Computed values

r2SCAN+rVV10 predicts that a single F adatom on Nb(100) has a shortest adatom–Nb bond length at the global-minimum site of 2.13 Å, a height h at the preferred adsorption site, above the top atom of the clean surface of 1.69 Å, a net Bader charge at the lowest-energy adsorption site of -0.78 e and a size of the adatom's Hirshfeld spin moment at its lowest-energy binding site of 0.00 μ_B.